Calculated properties

With DD-RSH-CAM, we obtain for tantalum at the indium position in ordered In$_{0.25}$Al$_{0.75}$P [P-43m, cubic] (chemically ordered alloy) a r$_{min}$(Ta–P), charge state q = -1 of 2.45 Å and a Ta dopant offset from the lattice site at q = -1 of 0.04 Å.